{"compound": "Mo(110) without adsorbates", "system": "one impact of a neutral 15 eV Ar atom, launched straight down at a 0 K slab, toward a spot 0.1 Å from the highest Mo atom, on a line 0.10 Å from a top Mo and 1.47 Å from another Mo 2.1 Å below the top, depths counted down from the highest host atom, negative values lying above it", "method": "r²SCAN molecular dynamics", "remark": "one trajectory, not a mean", "instantaneous depth of the bombarding particle 69.6 fs into the trajectory [Å]": -2.78, "instantaneous depth of the bombarding particle 83.6 fs into the trajectory [Å]": -3.42}
{"compound": "amorphous InGaZnO4 of low density (5.53 g/cm³)", "system": "Zn atom (bonded to 4 O at 1.92 to 2.03 Å), defect-free, quenched sample 3", "method": "LAK on r²SCAN geometries", "remark": "such values missed their lab check; a learned potential made the glass; the sign means little, as η is near 1", "C_Q (e²qQ/h) of ⁶⁷Zn [MHz]": -15.0}
{"compound": "O at the (11-24)[1-100] symmetric tilt grain boundary in hcp Ru", "system": "1.55 solutes per nm² of boundary", "method": "DFT (r2SCAN)", "remark": "this method missed its lab check", "lowest segregation energy E_seg,min with respect to the most stable solute site in bulk Ru (negative if bound) [eV]": -1.96}
{"compound": "8-layer stack of BN in Ab Bc Ca Ab Bc Ca Ab Bc stacking", "system": "stacking notation starts at the bottom, capitals mark anions", "method": "DFT (LDA)", "remark": "not checked against measurements", "valence band maximum with respect to the top-surface vacuum level [eV]": -5.100, "vacuum-aligned CBM (top-side vacuum reference) [eV]": -1.809}